DFT results

- Pt4Ag (I4/mmm): r2SCAN Js 0.18 T, spin polarization of the density of states at the Fermi level -21 %
- LaYSb (I4/mmm): r²SCAN+rVV10 Js 0.065 T, spin polarization of the density of states at the Fermi level -5 %
- AmI2 (P2_1/c): r²SCAN+rVV10 Js 0.70 T
- NaNiPu2S4 (Cmcm): r2SCAN Js 0.59 T, spin polarization of the density of states at the Fermi level 100 %
- FeNi2Rh5 (I4/mmm): r2SCAN Js 0.80 T, spin polarization of the density of states at the Fermi level -16 %
- V2FeRu3 (P4/mmm): r2SCAN Js 0.53 T, spin polarization of the density of states at the Fermi level -61 %
- Pu(BH4)2 (R-3m): r2SCAN Js 0.76 T
- K2CuNiF6 (P4/mmm): r²SCAN+U Js 0.090 T, spin polarization of the density of states at the Fermi level 100 %
- VRhPt14 (P4/mmm): r2SCAN Js 0.074 T, spin polarization of the density of states at the Fermi level -14 %
- LaNpO2S (P3m1): r2SCAN Js 0.49 T
- PaV3O6 (R3): r²SCAN+U Js 0.20 T
- ScTaSn (P4/nmm): r2SCAN Js 0.075 T, spin polarization of the density of states at the Fermi level 24 %
- La3Mg7Zn4 (C2/m): r2SCAN Js 0.020 T, spin polarization of the density of states at the Fermi level -13 %
- TlCrBr4 (C2/c): r²SCAN+U+rVV10 Js 0.19 T
- Y8MgAg2 (C2/m): r2SCAN Js 0.019 T, spin polarization of the density of states at the Fermi level 13 %
- Na2Mn2VTe6 (C2/m): r²SCAN+rVV10 Js 0.35 T, spin polarization of the density of states at the Fermi level 88 %
- NiIr3 (R-3m): r2SCAN Js 0.16 T, spin polarization of the density of states at the Fermi level -23 %
- YbMgNi4 (F-43m): r2SCAN Js 0.20 T, spin polarization of the density of states at the Fermi level -72 %
- NaZr2F8 (C2/m): r2SCAN Js 0.089 T, spin polarization of the density of states at the Fermi level 100 %
- LaNp2O6 (P-1): r²SCAN+U Js 0.47 T
- Ba7Sc(BO3)6 (R-3): r2SCAN Js 0.024 T, spin polarization of the density of states at the Fermi level -99 %
- Pa4NpO10 (R-3m): r2SCAN Js 0.40 T, spin polarization of the density of states at the Fermi level 92 %
- Li3NpTi2Se6 (C2/m): r2SCAN Js 0.28 T, spin polarization of the density of states at the Fermi level 100 %
- TlSrCrF6 (Imma): r²SCAN+U Js 0.24 T
- NbFeAl (Amm2): r2SCAN Js 0.26 T, spin polarization of the density of states at the Fermi level 25 %
- LaCo3P2 (C2/m): r2SCAN Js 0.032 T, spin polarization of the density of states at the Fermi level -15 %
- La3Sn2 (P4/mbm): r2SCAN Js 0.061 T, spin polarization of the density of states at the Fermi level 20 %
- FeCo7 (Fmmm): r2SCAN Js 2.07 T, spin polarization of the density of states at the Fermi level -57 %
- Sc2Ni4GaGe3 (P-4m2): r2SCAN Js 0.063 T, spin polarization of the density of states at the Fermi level -4 %
- Mn2OF3 (C2/m): r²SCAN+U Js 1.13 T, spin polarization of the density of states at the Fermi level 100 %
- Lu2Ni17 (P6_3/mmc): r2SCAN Js 0.46 T, spin polarization of the density of states at the Fermi level -68 %; vs measured: saturation moment per atom = 0.263 μB (possible nickel contamination, not corrected)
- Cu3(PO4)2 (P-3m1): r2SCAN Js 0.20 T